Relaxed structures from a DFT study of Pt(PF3)2 adsorbed on Si-terminated PtSi(011) (axes b < a < c) precovered with 10.1 Si per nm²

They can include metastable forms and reference structures, such as a clean host or a free molecule. Learned potentials proposed many of the starting structures, and made any amorphous part.

A slab (F6P2Pt49Si64), relaxed in rev-vdW-DF2 with the first 48 atoms held:
121
Lattice="13.2958 0 0 -5.9615 11.8844 0 0 0 27.5" pbc="T T F"
Si 6.135 1.099 6
Si 12.101 1.52 6
Si 1.321 4.07 6
Si 7.286 4.491 6
Si -3.494 7.041 6
Si 2.472 7.462 6
Si 4.988 10.012 6
Si -2.342 10.433 6
Pt 3.877 0.831 6.859
Pt 8.06 2.352 6.859
Pt -0.938 3.802 6.859
Pt 3.245 5.323 6.859
Pt 7.544 6.773 6.859
Pt -1.569 8.294 6.859
Pt 2.729 9.744 6.859
Pt 6.912 11.265 6.859
Pt 10.164 0.376 7.21
Pt 1.167 1.826 7.21
Pt 5.35 3.347 7.21
Pt 9.648 4.797 7.21
Pt 0.535 6.318 7.21
Pt 4.834 7.768 7.21
Pt -4.279 9.289 7.21
Pt 0.019 10.739 7.21
Si 7.906 0.108 8.069
Si 10.422 2.658 8.069
Si 3.091 3.079 8.069
Si 5.607 5.629 8.069
Si -1.723 6.051 8.069
Si 0.793 8.601 8.069
Si 6.758 9.022 8.069
Si -4.021 11.572 8.069
Si 4.608 0.151 9.099
Si 7.124 2.701 9.099
Si -0.206 3.122 9.099
Si 2.31 5.672 9.099
Si 8.275 6.093 9.099
Si -2.505 8.643 9.099
Si 3.461 9.065 9.099
Si 5.977 11.615 9.099
Pt 0.567 0.984 9.958
Pt 4.866 2.433 9.958
Pt 9.049 3.955 9.958
Pt 0.051 5.405 9.958
Pt 4.234 6.926 9.958
Pt 8.533 8.376 9.958
Pt -0.58 9.897 9.958
Pt 3.719 11.347 9.958
Pt 6.966 0.454 10.338
Pt 11.156 1.995 10.275
Pt 2.17 3.445 10.276
Pt 6.338 4.957 10.288
Pt -2.646 6.42 10.268
Pt 1.54 7.927 10.266
Pt 5.839 9.394 10.279
Pt -3.282 10.911 10.347
Si 8.882 1.697 11.207
Si -1.905 4.257 11.203
Si 4.077 4.649 11.224
Si 6.582 7.225 11.18
Si -0.697 7.61 11.204
Si 1.787 10.182 11.199
Si 7.764 10.63 11.221
Si 2.839 1.309 11.29
Si -0.4 1.258 12.232
Si 5.399 1.607 12.241
Si 8.036 4.166 12.191
Si 0.657 4.729 12.224
Si 3.339 7.151 12.224
Si 9.224 7.661 12.237
Si -1.543 10.112 12.152
Si 4.391 10.631 12.213
Pt 9.939 5.463 12.846
Pt 10.587 1.063 12.904
Pt 1.413 2.628 12.93
Pt 5.778 3.893 12.897
Pt 1.078 6.983 12.944
Pt 5.261 8.456 12.928
Pt 0.33 11.338 12.992
Pt -3.726 9.954 13.106
Pt 6.666 10.932 13.423
Pt 7.87 1.948 13.51
Pt -1.262 3.557 13.512
Pt 3.128 4.971 13.528
Pt 7.252 6.421 13.482
Pt -1.673 7.781 13.5
Pt 2.608 9.445 13.49
Pt 3.368 0.689 13.648
Si 7.599 8.757 14.148
Si 0.261 9.154 14.291
Si 9.726 3.351 14.461
Si 4.956 6.311 14.524
Si 2.778 11.713 14.505
Si 3.981 2.813 14.593
Si -0.837 5.694 14.668
Si 1.221 0.043 14.758
Si -0.973 11.512 15.083
Si 0.438 2.324 15.191
Si 6.273 2.978 15.244
Si 8.895 5.482 15.181
Si -2.316 9.467 15.161
Si 10.961 0.291 15.254
Si 1.467 5.993 15.262
Si 4.17 8.462 15.276
Si -2.572 6.834 15.842
Si 6.969 0.781 15.922
Si 2.226 3.811 15.879
Si 6.647 5.248 15.942
Si 5.861 10.098 15.872
Si 11.474 2.498 16.01
Si 1.848 8.301 15.965
Si 8.242 9.924 16.161
Pt -3.249 8.73 17.258
F -2.081 11.661 18.322
F -0.394 10.002 18.491
P -1.974 10.094 18.55
F 7.296 7.55 18.683
P 8.871 7.508 18.73
F 9.051 5.943 18.79
F -2.142 10.083 20.119
F 9.052 7.815 20.264

A slab (F6P2Pt49Si64), relaxed in rev-vdW-DF2 with the first 48 atoms held:
121
Lattice="13.2958 0 0 -5.9615 11.8844 0 0 0 27.5" pbc="T T F"
Si 6.135 1.099 6
Si 12.101 1.52 6
Si 1.321 4.07 6
Si 7.286 4.491 6
Si -3.494 7.041 6
Si 2.472 7.462 6
Si 4.988 10.012 6
Si -2.342 10.433 6
Pt 3.877 0.831 6.859
Pt 8.06 2.352 6.859
Pt -0.938 3.802 6.859
Pt 3.245 5.323 6.859
Pt 7.544 6.773 6.859
Pt -1.569 8.294 6.859
Pt 2.729 9.744 6.859
Pt 6.912 11.265 6.859
Pt 10.164 0.376 7.21
Pt 1.167 1.826 7.21
Pt 5.35 3.347 7.21
Pt 9.648 4.797 7.21
Pt 0.535 6.318 7.21
Pt 4.834 7.768 7.21
Pt -4.279 9.289 7.21
Pt 0.019 10.739 7.21
Si 7.906 0.108 8.069
Si 10.422 2.658 8.069
Si 3.091 3.079 8.069
Si 5.607 5.629 8.069
Si -1.723 6.051 8.069
Si 0.793 8.601 8.069
Si 6.758 9.022 8.069
Si -4.021 11.572 8.069
Si 4.608 0.151 9.099
Si 7.124 2.701 9.099
Si -0.206 3.122 9.099
Si 2.31 5.672 9.099
Si 8.275 6.093 9.099
Si -2.505 8.643 9.099
Si 3.461 9.065 9.099
Si 5.977 11.615 9.099
Pt 0.567 0.984 9.958
Pt 4.866 2.433 9.958
Pt 9.049 3.955 9.958
Pt 0.051 5.405 9.958
Pt 4.234 6.926 9.958
Pt 8.533 8.376 9.958
Pt -0.58 9.897 9.958
Pt 3.719 11.347 9.958
Pt 6.971 0.456 10.321
Pt 11.161 1.995 10.281
Pt 2.176 3.446 10.278
Pt 6.336 4.959 10.28
Pt -2.65 6.411 10.267
Pt 1.542 7.932 10.282
Pt 5.833 9.389 10.276
Pt -3.29 10.911 10.352
Si 8.893 1.699 11.189
Si -1.897 4.26 11.207
Si 4.069 4.669 11.233
Si 6.567 7.223 11.18
Si -0.711 7.622 11.154
Si 1.804 10.185 11.207
Si 7.758 10.621 11.219
Si 2.912 1.299 11.287
Si -0.385 1.27 12.218
Si 5.469 1.637 12.221
Si 8.04 4.175 12.18
Si 0.725 4.689 12.211
Si 3.3 7.162 12.229
Si 9.194 7.67 12.238
Si -1.637 10.124 12.19
Si 4.375 10.628 12.218
Pt 10.6 1.053 12.913
Pt 1.512 2.558 12.914
Pt 5.775 3.918 12.877
Pt 9.939 5.459 12.856
Pt 1.017 6.999 12.948
Pt 5.223 8.477 12.925
Pt 0.301 11.319 12.916
Pt -3.849 9.998 13.122
Pt -1.766 7.873 13.359
Pt 6.684 10.97 13.449
Pt 7.895 1.96 13.461
Pt -1.194 3.522 13.487
Pt 7.223 6.406 13.488
Pt 3.115 4.996 13.561
Pt 2.549 9.467 13.562
Pt 3.561 0.6 13.684
Si 7.515 8.713 14.13
Si 0.176 9.165 14.207
Si 9.774 3.317 14.414
Si -0.743 5.707 14.501
Si 4.928 6.355 14.536
Si 2.865 11.738 14.498
Si 1.317 0.26 14.608
Si 4 2.818 14.586
Si 0.485 2.456 15.223
Si 6.279 3.096 15.228
Si 8.82 5.368 15.174
Si -0.646 11.64 15.173
Si 11.089 0.245 15.259
Si 1.506 6.041 15.287
Si 4.247 8.529 15.318
Si -2.507 8.942 15.613
Si -2.574 6.636 15.65
Si -4.653 10.012 15.79
Si 7.203 1.03 15.897
Si 11.504 2.483 15.995
Si 2.296 3.878 15.963
Si 6.613 5.327 16.017
Si 1.939 8.371 15.955
Si 6.027 10.082 15.977
Pt -0.364 9.573 16.63
F -0.174 6.297 17.96
F 4.929 0.572 18.225
P -0.536 7.817 18.179
P -0.313 11.063 18.402
F -1.9 7.633 18.945
F 0.99 11.556 19.142
F 0.389 8.051 19.44
F -1.11 10.582 19.68
